DFT results

Crystal & Symmetry & System & Theory & E$_{vac}$ − E$_{CBM}$ [eV] \\
\hline
InN & - & (110) film, about 11 Å thick & HSE06@PBE & 5.05 \\
InAlGa2P4 & Cm & (010) surface, 4.0 Å film & HSE06@PBE & 3.45 \\